Simulation summary

* Ni2 Si2 Ta1 Ti1 (space group Amm2, No. 38), point defect V(Si)^0 (14-fold site), periodic cell with 24 atoms: PBEsol density of states within about 0.4 eV of the Fermi energy 0.669 states/eV per atom
* Zr2S3 (space group R-3): HSE06 density of states within about 0.2 eV of the Fermi energy 0.307 states/eV per atom
* Cu2 Mo1 Se4 (space group I-42m, No. 121), point defect W(Mo), 1 of 5 replaced: r2SCAN+rVV10 lattice parameter along the a axis 5.505 angstrom, c-axis lattice parameter 10.75 angstrom, ⟨dNN⟩ (dopant site, 4-fold coordination) 2.364 angstrom, atomic volume change ΔΩ/Ω0 0.244 %
* CaMgAl (space group P-62m): HSE06 computed VBM–CBM gap 0.00 eV